Calculated properties

We ran HSE06 on r2SCAN geometries on an O atom (bonded to 1 In and 3 Zn; 3.71 Å from the defect) at interstitial H (charge -1; as H on metal; nearest metals Zn at 1.6 Å, Zn at 1.7 Å, Zn at 2.9 Å, Zn at 3.2 Å and Zn at 3.2 Å) in amorphous In-Zn oxide (In:Zn = 1:5) (remark: such values missed their lab check; a learned potential made the glass; usually not the lowest form at this charge; includes a lasting rearrangement of the glass) and found that its oxygen-17 quadrupolar coupling C_Q is 2.50 MHz.

When a Zn atom (bonded to 4 O; 3.54 Å from the defect) at interstitial H (charge +1; as a hydroxyl; nearest metals Zn at 2.5 Å, Zn at 2.6 Å, In at 2.8 Å, In at 2.8 Å and In at 3.2 Å) in amorphous multicomponent oxide with In, Ga and Zn cations in a mole ratio of 2:1:2 is calculated with HSE06 on r2SCAN geometries (remark: such values missed their lab check; a learned potential made the glass; includes a lasting rearrangement of the glass), the ⁶⁷Zn quadrupolar coupling constant C_Q is 21.9 MHz.

We ran HSE06 on a potassium dopant on a gallium site in β-gallium oxide [C2/m] (Ga site, CN = 4 (O), d_avg = 1.84 Å, M = 4 μB (q = +2), 3 μB (q = +1), metastable at q = +1) (remark: the same atoms are lower as another defect; the spin is unsure; from an extrapolated curve; such barriers missed their lab check, and real ones can be far lower) and found that its classical e⁻ capture barrier (CCD curve crossing, q_initial = +2) is 1.41 eV and its electron capture barrier from Marcus theory (initial charge state +2) is 1.63 eV.

When Mo in place of Al at the Σ11 (113)[1-10] symmetric tilt boundary of an L1_2 Al₃Sc bicrystal (1 solute atom per 1.11 nm²) is calculated with RPBE (remark: not checked against measurements), the Rice-Wang change in work of separation per solute atom, solute left in its as-cleaved position (negative if embrittling) is 0.73 eV.

We ran LAK on r2SCAN geometries on an O atom (bonded to 3 In at 2.09 to 2.16 Å) (the lower in coupling of 2 such) in amorphous form of In₂O₃ (melt-quench model no. 7, without defects) (remark: such values missed their lab check; a learned potential made the glass; the sign means little, as η is near 1) and found that its oxygen-17 quadrupolar coupling C_Q is -3.01 MHz.

We ran DD-PBE0 on HSE06 geometries on a fluorine dopant on an oxygen site adjacent to an aluminum dopant on a hafnium site in ordered Hf₀.₅Zr₀.₅O₂ [Pc] (polar orthorhombic phase, Hf and Zr in alternate (001) planes, charge +1, spin 1/2, on the O site with 2 Hf and 1 Zr at a mean 2.11 Å, about C1 symmetry, nucleus: Zr with 7 O at 2.02 to 2.43 Å, 2.43 Å from the atom with the most spin) (remark: a lower, rearranged state exists; the isotropic part lacks core polarization) and found that its ⁹¹Zr dipolar hyperfine term T (A∥ = a_iso + 2T) is 0.35 MHz.

When an O atom (bonded to 1 In and 2 Ga at 1.86 to 2.20 Å) in amorphous In-Ga oxide (In:Ga = 1:1) (defect-free, quenched sample 6) is calculated with r2SCAN with semicore states (remark: such values missed their lab check; a learned potential made the glass), the oxygen-17 quadrupolar coupling C_Q is 4.49 MHz.

We ran rev-vdW-DF2 on the band of the bend of OH bonded to two Hf (mixed with the antisymmetric Hf-O stretch of O bonded to two Hf; the 2nd highest in wavenumber of 4 such; 2 modes per cell) at the reacting site after the step O-H* + HfCl4 → O-HfCl3* + HCl on a-HfO₂ with 6.7 surface OH sites per nm² (simulation cell of 1.2 nm²) (remark: not checked against measurements; one small patch, and a learned potential made the glass; the product may have lower forms) and found that its surface-normal component of the infrared intensity per cell is 46 km/mol.